Calculated properties

According to ωB97X-D3(BJ), the gas-phase protolysis Ga(C2H5)3 + CH3CH2OH → Ga(CH3CH2O)(C2H5)2 + C2H6 has a Ga-O distance (new bond in the first product) of 1.80 Å, a Ga-O Mayer bond order (new bond in the first product) of 1.03, a Hirshfeld charge on the Ga in the first product of 0.54 e, a H-C distance (new bond in the second product) of 1.10 Å and a H-C Mayer bond order (new bond in the second product) of 0.98.
At the ωB97X-D3(BJ) level, the reaction of Ga(C$_2$H$_5$)$_2$(OH) with H$_2$O to form Ga(C$_2$H$_5$)(OH)$_2$ and C$_2$H$_6$ in the gas phase shows a Ga-O distance (new bond in the first product) of 1.80 Å, a Ga-O Mayer bond order (new bond in the first product) of 1.10, a Hirshfeld charge on the Ga in the first product of 0.60 e, a H-C distance (new bond in the second product) of 1.10 Å and a H-C Mayer bond order (new bond in the second product) of 0.98.
At the B3LYP-D4/C-PCM level, the transition state for acid hydrolysis of the Ga-O bond of GaCl$_2$(H$_2$O)-OGa(OH)$_2$(H$_2$O) (a Ga$_2$O$_3$ cluster model) by H$_3$O⁺ in water (3 further explicit waters, etchant at 1 mol/L, hydrolysis; at this point: Ga-O breaks) shows a Ga-O distance (bond to the leaving group) of 3.074 Å and a magnitude of the imaginary frequency of 38 cm-1.